Ag5Sn2Se7 [C2, monoclinic] by r²SCAN+rVV10 => calculated band gap in the presence of spin-orbit coupling 0.00 eV
LaMgPd4Sb2 [R-3m, rhombohedral] by DFT-r2SCAN => calculated band gap in the presence of spin-orbit coupling 0.00 eV
Sr2Sn2N [P2_1/m, monoclinic] by DFT-HSE06 => calculated band gap in the presence of spin-orbit coupling 0.00 eV
La4PTe2Se [P2/m] by r²SCAN+rVV10 => calculated band gap in the presence of spin-orbit coupling 0.00 eV
La6Ir3Pt [P21/m] by DFT-r2SCAN => calculated band gap in the presence of spin-orbit coupling 0.00 eV
UFe8Al4 [I4/mmm, tetragonal] by DFT-r2SCAN => calculated band gap in the presence of spin-orbit coupling 0.00 eV
Li4Y3BiSe8 [R-3m] by DFT-HSE06 => calculated band gap in the presence of spin-orbit coupling 2.13 eV
Ca2Pt2Ge3 [Cmcm, orthorhombic] by DFT-r2SCAN => calculated band gap in the presence of spin-orbit coupling 0.00 eV
NiPdPt2 [R3m, rhombohedral] by DFT-r2SCAN => calculated band gap in the presence of spin-orbit coupling 0.00 eV
Ag5PTe6 [C2/m, monoclinic] by DFT-HSE06 => calculated band gap in the presence of spin-orbit coupling 0.00 eV
KLaAu2Sb2 [P-3m1] by DFT-HSE06 => calculated band gap in the presence of spin-orbit coupling 0.00 eV
Pt2SnSb3 [Pm] by DFT-r2SCAN => calculated band gap in the presence of spin-orbit coupling 0.00 eV